harmonic transition-state theory on RPBE//rev-vdW-DF2 run on surface reaction MoCl2(ads) + H(ads) → MoCl(ads) + HCl(ads) on Mo(321) (remark: the barrier may be far too high, as the path may not begin at the reactant's lowest pose; probably too high; only an estimate, as no saddle converged) finished: log10 k_fwd (s⁻¹ per site, unit coverages) at 200 °C = -10.7, log10 k_fwd (s⁻¹ per site, unit coverages) at 300 °C = -6.3, log10 k_fwd (s⁻¹ per site, unit coverages) at 400 °C = -3.1, log10 of the backward rate constant in site⁻¹ s⁻¹ at 300 °C and unit coverages = 13.1
harmonic transition-state theory on RPBE//rev-vdW-DF2 run on breakdown of CHCCCHCC already adsorbed on ruthenium (10-11) into CCCHCC* and CH* (remark: no saddle, as the path falls straight to the products) finished: log10 of the forward rate constant in s⁻¹ at 200 °C = 1.9, log10 of the forward rate constant in s⁻¹ at 300 °C = 3.8, log10 of the forward rate constant in s⁻¹ at 400 °C = 5.2, log10 of the backward rate constant in site⁻¹ s⁻¹ at 300 °C and unit coverages = -1.0
harmonic transition-state theory on r2SCAN+rVV10//rev-vdW-DF2 run on reaction cod* → cyclo[CCH2CH2CHCHCH2CH2CH]* + H* on Ir(211), cod: 1,5-cyclooctadiene (remark: the same calculation in rev-vdW-DF2 missed its lab check on barriers) finished: log10 of the forward rate constant in s⁻¹ at 200 °C = 10.0, log10 of the forward rate constant in s⁻¹ at 300 °C = 10.5, log10 of the forward rate constant in s⁻¹ at 400 °C = 10.8, log10 of the backward rate constant in site⁻¹ s⁻¹ at 300 °C and unit coverages = 4.0, common logarithm of the reaction probability per molecule striking the surface from the gas at 300 °C = 0.0
harmonic transition-state theory on r2SCAN+rVV10//rev-vdW-DF2 run on loss of one H atom from adsorbed BHCl2 to the Rh(211) surface, leaving BCl2* and H* (remark: the same calculation in rev-vdW-DF2 missed its lab check on barriers; the slab's lower magnetic state isn't used) finished: log10 of the forward rate constant in s⁻¹ at 200 °C = 12.5, log10 of the forward rate constant in s⁻¹ at 300 °C = 12.7, log10 of the forward rate constant in s⁻¹ at 400 °C = 12.8, log10 of the backward rate constant in site⁻¹ s⁻¹ at 300 °C and unit coverages = 9.1, common logarithm of the reaction probability per molecule striking the surface from the gas at 300 °C = 0.0